Simulation summary

When the point defect Ti_i in zinc-blende SiC (charge +4, no free-carrier scattering, 1e20 defects/cm³) is calculated with HSE06 (partly with r²SCAN force constants) + T-matrix and Boltzmann transport (remark: the same calculation in r2SCAN missed its lab check on dopants that give free carriers; the defect's scattering is probably a little low; may not be converged in the phonon mesh; from a small supercell, whose images affect the defect strongly), the lattice thermal conductivity at 200 K is 351 W/(m K), the lattice thermal conductivity at 400 K is 181 W/(m K) and the lattice thermal conductivity at 600 K is 128 W/(m K).